| Compound | Space group | Method | Result |
|---|---|---|---|
| SrAgBrCl2 | No. 11 | r2SCAN+rVV10 | electron effective mass mn* (density of states) 0.48 m₀; NC (300 K) 8.4e+18 per cm³; gap to the next-higher conduction band 1.11 eV; hole eff. mass 4.3 m₀; density-of-states mass md* for holes 11 m₀; 300 K effective density of valence-band states NV 9.7e+20 per cm³ |
| KLiPuBr6 | No. 163 | r2SCAN+rVV10 | electron effective mass mn* (density of states) 13 m₀; NC (300 K) 1.2e+21 per cm³; splitting between the lowest CB and the next like-spin CB 0.00 eV; energy of the opposite-spin conduction band minimum above the CBM 1.14 eV; hole eff. mass 3.8 m₀; density-of-states mass md* for holes 2.6 m₀ |
| Rb3LiZn2F8 | No. 164 | r2SCAN | electron effective mass mn* (density of states) 0.60 m₀; NC (300 K) 1.2e+19 per cm³; gap to the next-higher conduction band 1.96 eV; hole eff. mass 9.0 m₀; density-of-states mass md* for holes 23 m₀; 300 K effective density of valence-band states NV 2.8e+21 per cm³ |
| CsRb2LaCl6 | R3 | r2SCAN+rVV10 | electron effective mass mn* (density of states) 37 m₀; NC (300 K) 5.6e+21 per cm³; gap to the next-higher conduction band 0.06 eV; hole eff. mass 26 m₀; density-of-states mass md* for holes 25 m₀; 300 K effective density of valence-band states NV 3.1e+21 per cm³ |
| CmCl3 | No. 176 | r2SCAN | electron effective mass mn* (density of states) 27 m₀; NC (300 K) 3.5e+21 per cm³; splitting between the lowest CB and the next like-spin CB 0.00 eV; hole eff. mass 3.8 m₀; density-of-states mass md* for holes 7.9 m₀; 300 K effective density of valence-band states NV 5.6e+20 per cm³ |
| SbF4 | No. 14 | r2SCAN+rVV10 | electron effective mass mn* (density of states) 1.4 m₀; NC (300 K) 3.9e+19 per cm³; gap to the next-higher conduction band 0.12 eV; hole eff. mass 4.9 m₀; density-of-states mass md* for holes 4.6 m₀; 300 K effective density of valence-band states NV 2.5e+20 per cm³ |
| Sr3CdO4 | No. 65 | r2SCAN | electron effective mass mn* (density of states) 0.33 m₀; NC (300 K) 4.8e+18 per cm³; gap to the next-higher conduction band 1.63 eV; hole eff. mass 1.5 m₀; density-of-states mass md* for holes 5.5 m₀; 300 K effective density of valence-band states NV 3.2e+20 per cm³ |
| SrTeS3 | No. 33 | r2SCAN+rVV10 | electron effective mass mn* (density of states) 0.82 m₀; NC (300 K) 1.9e+19 per cm³; gap to the next-higher conduction band 0.04 eV; hole eff. mass 0.51 m₀; density-of-states mass md* for holes 0.47 m₀; 300 K effective density of valence-band states NV 8.1e+18 per cm³ |